{"formula": "perovskite lanthanum lutetium oxide", "case": "+1% uniaxial strain along [100]", "xc": "DFT (PBEsol)", "strain energy per atom [meV per atom]": 0.868, "uniaxial stress (tension positive) [GPa]": 1.944}